Computed values

| Crystal | System | Functional | Zr–C nearest-neighbour bond length for charge 0 [Å] | Displacement of Zr from the lattice site in charge state 0 [Å] |
|---|---|---|---|---|
| 4H-silicon carbide | Si-site Zr, on the 2a site with 4 C neighbours at a mean 1.88 Å | HSE06 hybrid DFT | 2.10 | 0.07 |